DFT results

## NaBaAs (space group No. 189)
r2SCAN results
theoretical bandgap energy: 1.20 eV